Calculated properties

HfO2 (Pca21, orthorhombic), cerium replacing hafnium (CeHf) / DD-RSH-CAM / d_NN(Ce–O) at q = 0: 2.10 Å / off-center distance of the Ce dopant, charge state 0: 0.10 Å / d_NN(Ce–O) at q = -1: 2.19 Å / off-center distance of the Ce dopant, charge state -1: 0.13 Å
tetragonal PbTiO3 (P4mm), Ce on Pb's site / DFT-HSE06 / d_NN(Ce–O) at q = +2: 2.25 Å / off-center distance of the Ce dopant, charge state +2: 0.18 Å / d_NN(Ce–O) at q = +1: 2.44 Å / off-center distance of the Ce dopant, charge state +1: 0.02 Å
wurtzite BeO (P63mc), Ce on Be's site / DFT-r2SCAN / d_NN(Ce–O) at q = +2: 2.04 Å / off-center distance of the Ce dopant, charge state +2: 0.02 Å / d_NN(Ce–O) at q = +1: 2.12 Å / off-center distance of the Ce dopant, charge state +1: 0.04 Å / d_NN(Ce–O) at q = 0: 2.14 Å / off-center distance of the Ce dopant, charge state 0: 0.12 Å
romarchite (SnO), cerium replacing tin (CeSn) / DFT-HSE06 (remark: this charge state isn't settled) / d_NN(Ce–O) at q = +1: 2.30 Å / off-center distance of the Ce dopant, charge state +1: 0.05 Å